Simulation summary

| Compound | Symmetry | Method | Result |
|---|---|---|---|
| intermetallic Mg3Cu2 | R-3, no. 148 | DFT-r2SCAN | Cu–Cu nearest-neighbor distance 2.47 Å; d_NN(Mg–Cu) 2.59 Å |
| Sc6C2Bi3 | I4/mmm | DFT-r2SCAN | d_NN(Sc–C) 2.10 Å; d_NN(Sc–Bi) 3.05 Å |
| intermetallic CrAu5 | Amm2, no. 38 | DFT-r2SCAN | d_NN(Cr–Au) 2.81 Å; Au–Au nearest-neighbor distance 2.83 Å |
| C6H10EuN3O11P2 | C2/c | r2SCAN+rVV10 | d_NN(O–H) 0.98 Å; d_NN(C–H) 1.09 Å; d_NN(O–N) 1.23 Å; d_NN(C–O) 1.24 Å; d_NN(C–N) 1.33 Å; d_NN(P–O) 1.50 Å |